Simulation summary

When germanium telluride [R3m, no. 160] (polar rhombohedral structure, in biaxial tension in (0001), equal strains in the plane, free along its normal) is calculated with DFT-r2SCAN (remark: not checked against measurements; in r2SCAN an instability sets in before the peak), the ideal biaxial strength (first peak of the true stress) is 8.21 GPa, the engineering biaxial strain at the peak stress is 14 % and the ratio of the ideal strength to the biaxial modulus is 0.090.